According to HISS+SOC, a (0001) slab of yttrium trifluoride (YF3) (P-3c1, No. 165) (3.5 Å slab) (remark: doubtful: it includes the strain energy of another functional's geometry) has a surface formation energy of 0.52 J/m2.

At the r2SCAN+SOC level, a (11-20) slab of La2PTe (R3m, No. 160) (17.0 Å slab) (remark: doubtful: it includes the strain energy of another functional's geometry) shows a surface formation energy of 0.97 J/m2.

According to PET-MAD-S 1.6 (machine-learned potential), a (100) slab of epsilon-SnAg3 (9.6 Å slab) has a surface formation energy of 0.72 J/m2.

According to HSEsol, a (0001) slab of bismuth triselenide (Bi2Se3) (R-3c, No. 167) (6.5 Å slab) (remark: doubtful: it includes the strain energy of another functional's geometry) has a surface formation energy of 0.34 J/m2.

At the MACE-MPA-0 (machine-learned potential) level, a (11-20) slab of IrCuK2H6 (P-3m1, No. 164) (5.6 Å slab) shows a surface formation energy of 0.30 J/m2.

According to HISS, a (010) slab of FeTlBr3 (Pnma, No. 62) (5.7 Å slab) (remark: doubtful: it includes the strain energy of another functional's geometry) has a surface formation energy of 0.29 J/m2.

According to HSE06, a (110) slab of ZnCoMn2 (P4mm, No. 99) (6.0 Å slab) (remark: doubtful: it includes the strain energy of another functional's geometry) has a surface formation energy of 0.80 J/m2.

At the r2SCAN+SOC level, a (010) slab of Mo4TaTi (Cmmm, No. 65) (4.8 Å slab) (remark: doubtful: it includes the strain energy of another functional's geometry) shows a surface formation energy of 3.87 J/m2.

At the r2SCAN+SOC level, a (101) slab of GaRhSr (P4/nmm, No. 129) (11.2 Å slab) (remark: doubtful: it includes the strain energy of another functional's geometry) shows a surface formation energy of 1.06 J/m2.

At the HSE06 level, a (100) slab of GaAg2Ca (Pnma, No. 62) (11.6 Å slab) (remark: doubtful: it includes the strain energy of another functional's geometry) shows a surface formation energy of 0.89 J/m2.

At the LDA level, the (100) surface of IrPdZnSn (I-4m2) (10.3 Å film) (remark: doubtful: it includes the strain energy of another functional's geometry) shows a surface formation energy of 1.75 J/m2.

At the HSE06 level, a (001) slab of MoTi3C3 (Cmcm, No. 63) (4.3 Å slab) (remark: doubtful: it includes the strain energy of another functional's geometry) shows a surface formation energy of 1.88 J/m2.